A neutral Si vacancy (site 1 of 3) in SiC (P3m1) (24-atom cell, C-rich) was studied in PBE, where its formation energy equals 4.1 eV.

Within PBEsol, neutral interstitial O (Oᵢ) in Ga₂InN₃ (No. 164) (24-atom cell, from the pure elements) is found to have a formation energy of 1.0 eV.

A neutral Ge self-interstitial (Geᵢ) in kagome FeGe (36-atom cell, Ge-rich) was studied in r²SCAN (remark: doubtful: it includes the strain energy of another functional's geometry), where its formation energy equals 1.2 eV.

Within SevenNet-l3i5 (machine-learned potential), the neutral Pt vacancy (V_Pt) (next to 4 Ge, 4 Ni and 2 Si) in ordered PtNiSi₀.₅Ge₁.₅ (No. 6) (32-atom cell, from the pure elements) is found to have a formation energy of 1.7 eV.

A neutral Al-on-P antisite in AlPS2Se2 (P-4) (24-atom cell, from the pure elements) was studied in r2SCAN+rVV10 (remark: doubtful: it includes the strain energy of another functional's geometry), where its formation energy equals 0.4 eV.

Within r²SCAN, the neutral Al vacancy (V_Al) (next to 4 Ag and 8 Al) in AgAl (No. 123) (24-atom cell, Ag-rich) (remark: doubtful) is found to have a formation energy of 0.7 eV.

Within MACE-MPA-0 (machine-learned potential), a neutral Mg-on-S antisite (next to 1 Mg and 3 Zn) in CdMgZn2S4 (P3m1) (32-atom cell, from the pure elements) is found to have a formation energy of 3.8 eV.

Within PBE, a neutral single vacancy (V_Fe) in bcc Fe (No. 229) (32-atom cell, from the pure elements) is found to have a formation energy of 2.3 eV. Experiment gives Fe (α, Im-3m) a vacancy formation energy of 1.6 eV (paramagnetic).

A neutral N self-interstitial (Nᵢ) in N₂NbZr (No. 187) (36-atom cell, from the pure elements) was studied in PBE (remark: doubtful: it includes the strain energy of another functional's geometry), where its formation energy equals 4.2 eV.

A neutral Te self-interstitial (Teᵢ) in ordered CdSe₀.₂Te₀.₈ (No. 8) (30-atom cell, from the pure elements) was studied in LDA (remark: doubtful: it includes the strain energy of another functional's geometry), where its formation energy equals 1.1 eV.

A neutral Si vacancy (next to 1 Mo, 5 Si, 3 Ta and 1 W) in TaWMoSi6 (Fmm2) (27-atom cell, from the pure elements) was studied in PET-MAD-S 1.6 (machine-learned potential), where its formation energy equals 2.3 eV.

A neutral S-on-Pt antisite (next to 6 S) in PtSTe (P-3m1) (24-atom cell, from the pure elements) was studied in LDA (remark: doubtful: it includes the strain energy of another functional's geometry), where its formation energy equals 1.6 eV.

A neutral P-on-Sb antisite (P_Sb) (site 2 of 2) in ordered InP₀.₂₅As₀.₂₅Sb₀.₅ (No. 160) (32-atom cell, from the pure elements) was studied in PET-OMat-S (machine-learned potential), where its formation energy equals -0.2 eV.

Neutral interstitial H (Hᵢ) in GePb (No. 216) (32-atom cell, Ge-rich) was studied in LDA, where its formation energy equals 0.8 eV.

Within PBEsol, a neutral Cu-on-Co antisite in CoCuAl2 (P4/mmm) (32-atom cell, from the pure elements) is found to have a formation energy of 0.8 eV.

Within LDA, neutral interstitial H (Hᵢ) in OSn (No. 31) (under +2.4% of biaxial strain in the (010) plane, 32-atom cell, Sn-rich) (remark: doubtful: it includes the strain energy of another functional's geometry) is found to have a formation energy of 0.6 eV.